formula; symmetry; functional; valence band maximum below the vacuum level [eV]
Zn4O3S(102) surface; #121; DFT-r2SCAN; 6.16